compound & case & functional & remark & result \\
\hline
N2 adsorbed on bare NiSi(010), in the setting Pnma, whose b is the shortest axis & coverage 0.89 per nm², intact & RPBE & the thin slab distorts; the surface is metastable, as it has a lower form & shortest bond length between an N atom of the adsorbate and an Ni atom of the surface 1.90 angstrom \\
non-crystalline HfO₂ with 6.7 surface OH groups per square nanometer & reaction [C2H5S]* + HfCp(NMe2)3 → NMe2* + [C2H5S]Hf(C5H5)(NMe2)2 (HfCp(NMe2)3 = (cyclopentadienyl)tris(dimethylamido)hafnium) at a full inhibitor layer of ethanethiol (bound by EtSH + OH* → C2H5S* + H2O; 3.3 per nm²), less one molecule per cell,, 1.19 nm² of surface per supercell & rev-vdW-DF2//r2SCAN+rVV10 & not checked against measurements; a lower path may exist; from a constrained structure, not a true saddle; one patch of a glass that a learned potential made; the products lie above the transition state & transition-state energy relative to the separated reactants -0.07 eV \\
Zn in place of one Al atom 2.4 Å below the Al(111) surface & - & RPBE on rescaled rev-vdW-DF2 geometries & the same calculation in rev-vdW-DF2 missed its lab check on pure metals & energy to replace one aluminum atom with zinc using the elemental solids as reservoirs 0.10 eV; segregation energy relative to the equivalent site 4.7 Å below the surface (negative if this site is favored) -0.01 eV \\
amorphous In-Ga-Zn oxide (In:Ga:Zn = 3:1:2) & O atom (bonded to 1 In and 3 Zn; 3.35 Å from the defect) at an O vacancy holding one H (charge +1; as H on metal; the missing O was bonded to 2 In and 2 Zn; nearest metals Zn at 1.9 Å, In at 2.1 Å, In at 2.9 Å, Zn at 3.1 Å and Ga at 3.1 Å) & LAK on r2SCAN geometries & such values missed their lab check; a learned potential made the glass; the sign means little, as η is near 1 & electric quadrupole coupling constant C_Q of the O-17 nucleus -2.65 MHz \\